Formula & Symmetry & System & Theory & Remark & κ$_{lat}$(300 K) at a defect concentration of 1×10¹⁷ cm⁻³ [W/mK] & Lattice thermal conductivity κ$_L$ (300 K, 1e18 defects/cm³) [W/mK] & Phononic thermal conductivity at 300 K with 1 × 10¹⁹ defects per cubic centimetre [W/mK] & Lattice heat conductivity for 1 × 10²⁰ defects per cubic centimetre at 300 K [W/mK] \\
\hline
3C-SiC & F-43m & Mo on Si's site, charge +2, no free-carrier scattering & PBEsol (partly with r²SCAN force constants) + T-matrix and Boltzmann transport & the same calculation in r2SCAN missed its lab check on dopants that give free carriers; the defect's scattering is probably a little low; may not be converged in the phonon mesh; from a small supercell, whose images affect the defect strongly & 480 & 455 & 355 & 183 \\